Rb2LaAgI6 [P-3m1] | r²SCAN+D4 | lowest optical phonon frequency at Γ (imaginary shown as negative) -26.60 1/cm | orientationally averaged electronic relative permittivity εr,∞ 3.660 | static refractive index n(0) averaged over directions 1.913 | extraordinary minus ordinary refractive index 0.035
tetragonal Co5Ni [P4/mmm] | GGA-PBEsol | lowest optical phonon frequency at Γ (imaginary shown as negative) 121.0 1/cm
Ti3ZnN [P63/mmc] | PET-OMat-S (machine-learned potential) | lowest optical phonon frequency at Γ (imaginary shown as negative) 101.2 1/cm
Mg2STe [Pmn21], at 1.5 GPa | GGA-PBEsol | lowest optical phonon frequency at Γ (imaginary shown as negative) 41.83 1/cm
orthorhombic AgNbSe3 [Cmcm] | GGA-PBEsol | lowest optical phonon frequency at Γ (imaginary shown as negative) 23.47 1/cm
rhombohedral Ta3Mo2 [R-3m] | GGA-PBEsol | lowest optical phonon frequency at Γ (imaginary shown as negative) 140.6 1/cm
orthorhombic AgSi [Immm] | HSE | lowest optical phonon frequency at Γ (imaginary shown as negative) 28.65 1/cm
trigonal MgPb2S3 [P3m1] | r²SCAN | lowest optical phonon frequency at Γ (imaginary shown as negative) -25.34 1/cm
hexagonal-diamond germanium | AM05 | lowest optical phonon frequency at Γ (imaginary shown as negative) 50.48 1/cm
trigonal ordered Mg0.25Zn0.75Se0.5Te0.5 [P3m1], under 2 GPa | GGA-PBEsol | lowest optical phonon frequency at Γ (imaginary shown as negative) 19.12 1/cm
Hg5SSeTe3 [R3m] | Stillinger-Weber (force field) | lowest optical phonon frequency at Γ (imaginary shown as negative) 22.75 1/cm
orthorhombic Ru4Al3Si [Pmmm] | HSE | lowest optical phonon frequency at Γ (imaginary shown as negative) 119.8 1/cm
tetragonal TiCu2Al2 [I4/mmm] | r²SCAN | lowest optical phonon frequency at Γ (imaginary shown as negative) 128.8 1/cm
tetragonal SrCuSeF [P4/nmm], +2% uniaxial deformation along [110] | HSE | lowest optical phonon frequency at Γ (imaginary shown as negative) 57.02 1/cm
rhombohedral Ba2NiLi [R3m] | PET-OMat-S (machine-learned potential) | lowest optical phonon frequency at Γ (imaginary shown as negative) 41.90 1/cm
C49-titanium disilicide | vdW-DF2 | lowest optical phonon frequency at Γ (imaginary shown as negative) 160.9 1/cm
tetragonal BaIrGe [P4/nmm] | HSE | lowest optical phonon frequency at Γ (imaginary shown as negative) 65.18 1/cm
tetragonal Mg2Nb2Zr [I4/mmm] | r²SCAN | lowest optical phonon frequency at Γ (imaginary shown as negative) 72.19 1/cm
hexagonal Ti2PtPdGa2 [P-6m2], under 16 GPa | GGA-PBEsol | lowest optical phonon frequency at Γ (imaginary shown as negative) 60.19 1/cm
TiRuFeGe [F-43m], -1.5% uniaxial strain along [001] | PET-OMat-S (machine-learned potential) | lowest optical phonon frequency at Γ (imaginary shown as negative) 216.8 1/cm
orthorhombic BaZnAgSnGe [Imm2] | PET-OMAD-S (machine-learned potential) | lowest optical phonon frequency at Γ (imaginary shown as negative) -27.66 1/cm
orthorhombic HfCo5 [Cmmm] | GGA-PBEsol | lowest optical phonon frequency at Γ (imaginary shown as negative) 111.7 1/cm
monoclinic cobalt metaborate [C2/c] | r²SCAN (remark: not the ground state; doubtful: the run may have ended in a false, metastable or unconverged electronic or spin state) | lowest optical phonon frequency at Γ (imaginary shown as negative) -1346 1/cm
orthorhombic Li2VI3F [Immm] | HSE | lowest optical phonon frequency at Γ (imaginary shown as negative) -177.0 1/cm